First-principles data

Task: estimate the r²SCAN result for a-Ge0.67Ta0.16Ti0.1Al0.07O2.04 (remark: a learned potential made the glass).
Answer: static dielectric constant 8.106